DFT results

C₁₄H₁₀ [P2₁, No. 4] by rVV10 → calculated smallest valence-to-conduction band gap at the same k-point 2.694 eV
C₁₀H₁₄O₄Pd [P1̄, No. 2] by HSE06 → calculated smallest valence-to-conduction band gap at the same k-point 3.751 eV
In₂ZrF₆ [P3̄1m, No. 162], under 3 GPa pressure by HSEsol → calculated smallest valence-to-conduction band gap at the same k-point 2.505 eV
Sc₂AlN₃ [Cm, No. 8] by PBEsol → calculated smallest valence-to-conduction band gap at the same k-point 2.140 eV